DFT results

Task: estimate the r²SCAN+rVV10 result for the etch step CF4(g) → CF3 (on 1 Cu) + F (on 2 Cu) (CF4 breaking its C-F bond) on clean Cu(100) (1.01 nm² surface cell).
Answer: F-C distance at the transition state (a bond that the reaction breaks) 1.97 Å and lower bound on the transition state's imaginary frequency 372 cm-1